Computed values

Compound  Space group  Case  Functional  Remark  Result
SrAlZn<sub>2</sub>Si<sub>2</sub>  P-3m1, trigonal  on the lattice of SrMgZn2Si2  PBEsol  -  bulk resistivity × MFP, c direction 55.06 10⁻¹⁶ Ω m²
MgCdZn<sub>3</sub>Se<sub>5</sub>  R3m, rhombohedral  -  vdW-DF-cx  doubtful: it includes the strain energy of another functional's geometry  heat of formation -0.72 eV atom⁻¹
V2Pd5Pt  I4/mmm  -  SevenNet-l3i5 (machine-learned potential)  not the ground state  lowest optical phonon frequency at Γ (imaginary shown as negative) 21.75 cm^-1
ZnZrIrNi  F-43m, cubic  -  r2SCAN  -  heat of formation -0.55 eV atom⁻¹
MoAgCu<sub>2</sub>  Pmm2, orthorhombic  -  HSE06  -  heat of formation 0.52 eV atom⁻¹
TiCoBi  F-43m, cubic  -  vdW-DF3-opt2  without LO-TO splitting  ω<sub>max</sub>(Γ) 237 cm^-1
Zr<sub>2</sub>Rh<sub>2</sub>AsP  P-4m2, tetragonal  -  r2SCAN  -  atomic volume 18.1 Å³ per atom
InGaAs2O8  Immm  -  mBJ  -  electron band mass 0.31 m_e